Q: What does PBEsol ΔSCF on r²SCAN+rVV10 geometries give for a surface O atom (bonded to Si, and to Hf of the adsorbate; 0.4 Å below the adsorbate-free surface's top heavy atom) beside the adsorbed product of the step O-Hf(C5H5)(NMe2)2* + H2O → O-Hf(C5H5)(NMe2)(OH)* + HNMe2 (earlier: HfCp(NMe2)3 binds at O-H and loses NMe2 as HNMe2) on (101) surface of α-cristobalite SiO2 with a single-silanol density of 4.9 nm⁻² (coverage = 0.61/nm2) (remark: its lab check passed, but had no case like this; the product may have lower forms)?
A: The O 1s XPS binding energy referred to the vacuum level of the surface before adsorption and calibrated to a single measured peak is 536.64 eV and the XPS chemical shift of O 1s from the substrate component is -1.30 eV.